Calculated properties

Crystal  Space group  Functional  Magnitude of CQ(As) [MHz]  Maximum arsenic nuclear quadrupole resonance (NQR) frequency [MHz]
tetragonal Rh2BaGeAs  I4mm  DFT-r2SCAN  22.4  11.2